Within HSE06 hybrid DFT, Al6AgCoRu2 (Amm2) (P = 5 GPa) is found to have a calculated energy gap of 0.00 eV.